Simulation summary

Crystal  Symmetry  Case  Method  Magnetic moment on the Cr atom [Bohr magnetons]
AlSc  Pm3̄m, No. 221  Cr-on-Al substitution  PBEsol on r²SCAN geometries  1.35
AlNTi₂  P6₃/mmc, No. 194  Cr in an interstitial position  PBEsol on r²SCAN geometries  1.26